Calculated properties

r2SCAN+rVV10 gives monoclinic Tl2Mg3Te4 (No. 6) a density of 5.35 g/cm³ and a cohesive energy of 2.97 eV/atom.
r2SCAN predicts that orthorhombic Sr2Cu2O5 (No. 55) has a density of 5.75 g/cm³, an energy above competing phases of 55 meV/atom, a cohesive energy of 4.61 eV/atom and a states at Fermi level of 0.24 per eV per atom.
Measurements on W2B (I4/mcm) find a density of 17.09 g/cm³ (tetragonal, theoretical density). r2SCAN predicts that tetragonal ditungsten boride (No. 140) has a density of 17.09 g/cm³, an energy above competing phases of -13 meV/atom, a cohesive energy of 7.64 eV/atom and a states at Fermi level of 0.54 per eV per atom.
r2SCAN predicts that hexagonal ScTiB4 (No. 191) has a density of 4.08 g/cm³, an energy above competing phases of 0 meV/atom, a cohesive energy of 6.57 eV/atom and a states at Fermi level of 0.25 per eV per atom.
r2SCAN gives trigonal NaCeNi2P2 (No. 164) a density of 5.38 g/cm³, an energy above competing phases of 68 meV/atom, a cohesive energy of 4.39 eV/atom and a states at Fermi level of 0.37 per eV per atom.
r2SCAN predicts that tetragonal Li2Pb (No. 139) has a density of 6.17 g/cm³, a cohesive energy of 2.36 eV/atom and a states at Fermi level of 0.256 per eV per atom.
r2SCAN gives hexagonal LiTaB4 (No. 191) a density of 6.94 g/cm³, an energy above competing phases of 25 meV/atom, a cohesive energy of 6.25 eV/atom and a states at Fermi level of 0.10 per eV per atom.
PBEsol predicts that tetragonal LaAu2In2 (No. 139) has a density of 10.82 g/cm³ and a states at Fermi level of 0.52 per eV per atom.